First-principles data

* magnesia (MgO), titanium incorporated on the magnesium sublattice paired with lithium incorporated on the magnesium sublattice, lowest-energy configuration for each charge state: HSE (remark: not checked against measurements) (+/0) thermodynamic transition level above the valence band edge 3.53 eV, pressure coefficient of ε(+1/0) − EV 5 meV/GPa, pressure coefficient of EC − ε(+1/0) 60 meV/GPa
* amorphous indium gallium zinc oxide with an atomic ratio of In:Ga:Zn = 1:1:2, O atom (of those within 4 Å) whose 1s level changes most at an O vacancy (charge 0): LAK with a full core hole on r²SCAN geometries (remark: such values missed their lab check; a learned potential made the glass; some sites may ionize in a larger cell; some sites aren't minima in HSE06; some sites include a lasting rearrangement of the glass) averaged shift in the absorption threshold energy of the O K edge relative to the same atom without the defect, 3 sites bonded to 1 In, 1 Ga and 1 Zn -0.01 eV, averaged shift in the absorption threshold energy of the O K edge relative to the same atom without the defect, 7 sites bonded to 1 In, 1 Ga and 2 Zn -0.12 eV, mean change in the oxygen K-edge X-ray absorption onset energy of the same atom on introducing the defect (3 sites coordinated to 1 In and 3 Zn) -0.17 eV, average shift in the center of gravity of the O K-edge absorption spectrum relative to the same atom without the defect (32 sites) 0.00 eV, ΔE_centroid (O K-edge XAS, same atom with defect minus without, min over 32 sites) -0.37 eV, maximum signed shift among 32 sites of the O K-edge NEXAFS centroid from that of the same atom in the defect-free cell 0.65 eV